(001)-oriented Si with an otherwise H-saturated 2×1 surface reconstruction, reaction SnH2* → Sn* + H2(g) (elimination from an adsorbed fragment; the group's H leaves with one of its own H atoms) bridging neighbouring atoms of two dimers in one row (Si and Si), A_cell = 2.36 nm² by transition-state theory on RPBE//r2SCAN+rVV10 (remark: not checked against measurements) → barrier-crossing rate constant at 400 °C expressed as log10(k/s⁻¹) 2.5, barrier-crossing rate constant at 600 °C expressed as log10(k/s⁻¹) 5.0, barrier-crossing rate constant at 800 °C expressed as log10(k/s⁻¹) 6.6, barrier-crossing rate constant at 1000 °C expressed as log10(k/s⁻¹) 7.7